Crystal, Space group, Theory, Bulk modulus B0 [GPa]
InCdRhIr, "F-43m, No. 216", LDA+SOC, 200